- orthorhombic ordered InP<sub>0.5</sub>As<sub>0.25</sub>Sb<sub>0.25</sub> (Pmm2), oxygen dopant on a phosphorus site (O<sub>P</sub>) (site 3 of 3), substituted fraction x = 1/8: HSE06 (remark: doubtful: it includes the strain energy of another functional's geometry) ΔE<sub>sub</sub> -0.48 eV
- monoclinic CHf<sub>2</sub>Zn (P2<sub>1</sub>/m), neutral hafnium self-interstitial (Hf<sub>i</sub>), 32-atom supercell: PBEsol density of electronic states g(E) within roughly 0.4 eV on either side of the Fermi level 0.391 states/eV per atom
- tetragonal NiTa<sub>8</sub> (I4/mmm): EAM (force field) lowest Γ-point phonon frequency excluding acoustic modes (imaginary reported as negative) 49.94 cm⁻¹
- hexagonal BiNSr<sub>3</sub> (P6<sub>3</sub>/mmc), (11-20) surface, thickness t = 10.9 Å: HISS+SOC (remark: doubtful: it includes the strain energy of another functional's geometry) surface energy γ 0.70 J/m2
- cubic Ag<sub>2</sub>InZr (Fm-3m): PBEsol K<sub>0</sub> 120 GPa
- PtZn3 (C2/m), neutral Zn vacancy (site 1 of 3), 32-atom cell, Pt-rich: BEEF-vdW (remark: doubtful: it includes the strain energy of another functional's geometry) formation energy E<sub>f</sub> -0.13 eV
- monoclinic Pb<sub>3</sub>Se<sub>2</sub>SnTe<sub>2</sub> (Cm): r2SCAN+rVV10+SOC (remark: doubtful: it includes the strain energy of another functional's geometry) formation energy from the elements -0.44 eV/atom
- monoclinic LaP<sub>2</sub>S<sub>7</sub>Tl<sub>2</sub> (C2/m), neutral vacancy on the phosphorus sublattice (V<sub>P</sub>) (next to 4 S), 24-atom supercell: PBEsol (remark: doubtful) total magnetic moment per cell 0.333 Bohr magnetons, largest single-site spin moment (m<sub>max</sub>) 0.069 Bohr magnetons
- rhombohedral Al<sub>6</sub>La<sub>2</sub>PtSi<sub>4</sub> (R-3m): HSE06 density of electronic states g(E) within roughly 0.4 eV on either side of the Fermi level 0.231 states/eV per atom
- orthorhombic I<sub>3</sub>K<sub>2</sub>Na (Immm): PET-OMat-S (machine-learned potential) volume per atom 42.5 Å3/atom
- orthorhombic BiLuO<sub>3</sub> (Pnma), (100) surface, thickness t = 6.1 Å: HSE06 computed electronic band gap 3.52 eV
- V4Cr5 (I4/mmm): mBEEF density of electronic states g(E) within roughly 0.2 eV on either side of the Fermi level 0.721 states/eV per atom
- rhombohedral ordered Hf<sub>0.75</sub>Zr<sub>0.25</sub>S<sub>2</sub> (R-3m), 2D sheet, 2-layer: r2SCAN+rVV10 E<sub>vac</sub> − E<sub>CBM</sub> 5.26 eV
- monoclinic Ag<sub>2</sub>AuCuPd<sub>5</sub>Sn<sub>3</sub> (Cm): r2SCAN formation energy from the elements -0.27 eV/atom
- Ba2Cu2BiS5 (C2/m), (010) surface, 8.1 Å film: PBEsol electron work function 4.57 eV
- trigonal C<sub>2</sub>S<sub>2</sub>YZr<sub>3</sub> (P3m1): HSE06 density of electronic states g(E) within roughly 0.2 eV on either side of the Fermi level 0.310 states/eV per atom